CdSbAs (space group No. 156) by PET-OMAD-S (machine-learned potential) => shear modulus (Hill average) 15.82 GPa, Young's modulus (Hill average) 42.07 GPa, elastic constant C11 69.88 GPa, elastic constant C12 24.74 GPa, elastic constant C13 33.25 GPa, elastic constant C33 50.76 GPa
BaPb2S3 (space group Immm) by DFT (PBEsol) => shear modulus (Hill average) 16.42 GPa, Young's modulus (Hill average) 44.78 GPa, Poisson's ratio (Hill average) 0.363, longitudinal speed of sound in a polycrystal 3.436 km/s, transverse speed of sound in a polycrystal 1.592 km/s
ZnMoPt6 (space group P4/mmm) by PET-OMAD-S (machine-learned potential) => shear modulus (Hill average) 95.99 GPa, Young's modulus (Hill average) 255.5 GPa, elastic constant C11 349.2 GPa, elastic constant C12 202.7 GPa, elastic constant C13 205.1 GPa, elastic constant C33 341.0 GPa
LiTaOsSn (space group No. 216) by PET-OMat-S (machine-learned potential) => shear modulus (Hill average) 82.66 GPa, Young's modulus (Hill average) 214.6 GPa, elastic constant C11 252.7 GPa, elastic constant C12 139.6 GPa, elastic constant C44 106.6 GPa, Poisson's ratio (Hill average) 0.298
BaHfSb2O8 (space group No. 164) by SevenNet-0 (machine-learned potential) => shear modulus (Hill average) 18.38 GPa, Young's modulus (Hill average) 49.09 GPa, elastic constant C11 102.7 GPa, elastic constant C12 67.66 GPa, elastic constant C13 19.79 GPa, elastic constant C33 63.21 GPa
CaPd7 (space group No. 225) by SevenNet-l3i5 (machine-learned potential) => shear modulus (Hill average) 40.72 GPa, Young's modulus (Hill average) 111.5 GPa, elastic constant C11 168.6 GPa, elastic constant C12 127.6 GPa, elastic constant C44 64.30 GPa, Poisson's ratio (Hill average) 0.368
AlSiP (space group No. 160) by PET-OMAD-S (machine-learned potential) => shear modulus (Hill average) 44.19 GPa, Young's modulus (Hill average) 112.8 GPa, elastic constant C11 147.0 GPa, elastic constant C12 57.13 GPa, elastic constant C13 45.22 GPa, elastic constant C33 166.4 GPa
Al4NP2As (space group Amm2) by DFT (PBEsol) => shear modulus (Hill average) 44.86 GPa, Young's modulus (Hill average) 115.6 GPa, Poisson's ratio (Hill average) 0.289, Vickers hardness (empirical estimate) 6.774 GPa, longitudinal speed of sound in a polycrystal 7.119 km/s, transverse speed of sound in a polycrystal 3.879 km/s